DFT results

Q: What does DFT (PBEsol) give for ZnO [P63mc] (wurtzite structure, under a constant hydrostatic tension of 2 GPa, in shear on (0001) along [1-100], other stresses relaxed, stress and strain counted from the hydrostatic state)?
A: The shear stress (true) at 21% applied shear strain is 6.80 GPa, the shear stress (true) at 24.5% applied shear strain is 7.52 GPa, the shear stress (true) at 28% applied shear strain is 8.06 GPa, the shear stress (true) at 31.5% applied shear strain is 8.41 GPa, the shear stress (true) at 33.3% applied shear strain is 8.44 GPa and the shear stress (true) at 35% applied shear strain is 8.42 GPa.

Q: What does DFT (PBEsol) give for an ordered alloy with Sc substituting for 1 of 6 Ga atoms in GaN [P6$_{3}$mc] (wurtzite, charge-neutral Ga$_{5}$ScN$_{6}$ supercell, space group P31m, (10$\bar{1}$0)[$\bar{1}$2$\bar{1}$0] shear, other stress components relaxed)?
A: The shear stress (true) at 1.4% applied shear strain is 1.14 GPa, the shear stress (true) at 3.5% applied shear strain is 2.85 GPa, the shear stress (true) at 7% applied shear strain is 5.56 GPa, the shear stress (true) at 10.5% applied shear strain is 8.01 GPa, the shear stress (true) at 14% applied shear strain is 10.1 GPa and the shear stress (true) at 17.5% applied shear strain is 11.8 GPa.

Task: estimate the RPBE result for cubic CuI [F$\bar{4}$3m] (sheared along [$\bar{1}$$\bar{1}$2] on (111), cell otherwise free to relax).
Answer: shear stress (true) at 1.4% applied shear strain 0.15 GPa, shear stress (true) at 3.5% applied shear strain 0.37 GPa, shear stress (true) at 7% applied shear strain 0.77 GPa, shear stress (true) at 10.5% applied shear strain 1.20 GPa, shear stress (true) at 14% applied shear strain 1.63 GPa and shear stress (true) at 17.5% applied shear strain 2.07 GPa

Q: What does DFT (PBEsol) give for cubic F$_{2}$Sr [Fm$\bar{3}$m] (fluorite structure, (001)[100] shear, other stress components relaxed)?
A: The shear stress (true) at 21% applied shear strain is 6.49 GPa and the shear stress (true) at 24.5% applied shear strain is 7.43 GPa.